r²SCAN predicts that bixbyite In2O3 (Ia-3) (+1.5% biaxial strain in the (111) plane, other dimensions held) has an average nearest-neighbor distance of 2.164 Å, a min. In–1NN distance of 2.149 Å and a distance from In to its farthest first-shell neighbor of 2.253 Å.

HSE gives CuMg3N (Pm-3m) a DOS near E_F (about ±0.2 eV) of 0.251 states/eV per atom, a VRH shear modulus G of 51.04 GPa, an E_VRH of 126.1 GPa, an elastic tensor component C11 of 143.2 GPa, an elastic tensor component C12 of 47.30 GPa and an elastic tensor component C44 of 53.20 GPa.

MACE-MPA-0 (machine-learned potential) gives Sc4SiTe3 (Pm-3m) a bulk modulus of 62 GPa.

DFT-LDA gives Ti2GaN (P63/mmc) (+1.6% uniaxial strain along [1-100]) a calculated energy gap of 0.00 eV.

r2SCAN+D3(BJ) gives MoSe8V2W (Cm) (biaxial ε_∥ = -0.8%, (100) plane) a cell volume per atom of 19.8 Å^3/atom.

PET-MAD-S 1.6 (machine-learned potential) predicts that C3TaTi3 (Cmcm) (biaxial ε_∥ = -0.8%, (010) plane) has a cell volume per atom of 11.5 Å^3/atom.

r²SCAN predicts that Al4As8B3Ga (Cm) has a mean first-shell distance at the As site of 2.273 Å.

r²SCAN gives In4S2SeTe3 (Imm2) a DOS near E_F (about ±0.2 eV) of 0.296 states/eV per atom.

r2SCAN+D3(BJ) gives S2Se5TeZr4 (P3m1) (biaxial ε_∥ = +1.5%, (0001) plane) (remark: doubtful) a DOS near E_F (about ±0.4 eV) of 0.214 states/eV per atom.

GGA-PBEsol predicts that Co2PdPt (P3m1) (remark: doubtful) has a MCA energy (positive for easy-axis anisotropy) of 0.184 meV/atom and a MAE density (easy axis if positive) of 2.288 MJ/m³.

r²SCAN gives HgSSeZn (P3m1) a unit-cell parameter a of 4.088 Å, a lattice parameter c of 13.49 Å, a density of 6.413 g cm⁻³ and an average nearest-neighbor distance of 2.457 Å.

SevenNet-0 (machine-learned potential) predicts that Ca4Hf3O10 (I4/mmm) has a ΔH_f of -3.25 eV/atom.

r²SCAN predicts that Co7Mo3TiW2 (R3m) has a density of 11.12 g cm⁻³, an average nearest-neighbor distance of 2.477 Å, a unit-cell parameter a of 4.734 Å, a lattice parameter c of 25.75 Å and a Ti-site bond length averaged over the 14 nearest neighbours of 2.789 Å.

GW (G0W0@HSE06) gives KN3 (R-3m) a calculated minimum direct band gap of 7.704 eV.

r²SCAN gives alpha-nickel molybdate (C2/m) (biaxial ε_∥ = +1.6%, (001) plane) (remark: doubtful) a hole effective mass (harmonic mean over directions) of 1.430 m_e.

vdW-DF gives AgCoSn2 (P-3m1) an elastic tensor component C13 of 49.31 GPa, an elastic tensor component C33 of 105.2 GPa, an elastic tensor component C44 of 32.27 GPa, an isotropic Poisson ratio (VRH) of 0.333, a longitudinal sound speed in the polycrystalline material of 3.555 km s⁻¹ and a polycrystalline transverse sound velocity of 1.778 km s⁻¹.

HSE predicts that InPd3Sn2 (P6_3/mmc) has a calculated energy gap of 0.00 eV.

SCAN+rVV10 predicts that C2Cl4N3P (Cmcm) (+1% biaxial strain in (001), no Poisson relaxation) has a hole effective mass (harmonic mean over directions) of 2.300 m_e.

r²SCAN gives LiOsSnV (F-43m) a frequency of the lowest Γ-point optical mode (negative values denote imaginary frequencies) of 172.8 cm⁻¹.

SevenNet-l3i5 (machine-learned potential) gives Cs2HgSe2 (C2/m) (biaxial ε_∥ = -1.2%, (001) plane) (remark: doubtful) a strain energy per atom of 0.926 meV/atom and a mean in-plane normal stress in the tension-positive convention of -0.261 GPa.

SevenNet-l3i5 (machine-learned potential) gives AgKRbSb (P-6m2) a VRH shear modulus G of 7.40 GPa, an E_VRH of 19.63 GPa, an elastic tensor component C11 of 26.77 GPa, an elastic tensor component C12 of 15.92 GPa, an elastic tensor component C13 of 14.62 GPa and an elastic tensor component C33 of 25.69 GPa.

r2SCAN+D3(BJ) predicts that C13H10N4S5 (C2) (under 0.5 GPa pressure) (remark: doubtful: two programs disagree under rVV10) has a unit-cell parameter a of 20.56 Å.

r2SCAN+D3(BJ) gives Al2As3Ga4P3 (Pm) (under uniaxial strain of +2.4% in the [100] direction) a hole effective mass (harmonic mean over directions) of 0.208 m_e.

PBEsol+DMFT gives Co2NiPt2 (R3m) a largest long-lived d-shell local moment in the paramagnetic state of 1.849 μB and an instantaneous d-shell moment (maximum over sites) of 2.005 μB.